A Nb substitutional on B in h-BN was studied in DD-RSH-CAM, where its closest niobium–nitrogen distance, charge state +2 equals 1.84 Å, its Δr(Nb) from the lattice site, q = +2 equals 1.00 Å, its closest niobium–nitrogen distance, charge state +1 equals 1.90 Å, its Δr(Nb) from the lattice site, q = +1 equals 1.10 Å, its closest niobium–nitrogen distance, charge state 0 equals 1.97 Å and its Δr(Nb) from the lattice site, q = 0 equals 1.19 Å.